Simulation summary

r²SCAN on r²SCAN+rVV10 geometries run on a free-standing (110) film of 8 cation layers cut from polar orthorhombic (Pca21) HfO2, polar axis c, with 1 × (O added as a peroxide) on each face per 36 Å² cell (remark: not checked against measurements) finished: unsigned vacuum potential jump ΔV_vac between opposite faces = 0.01 eV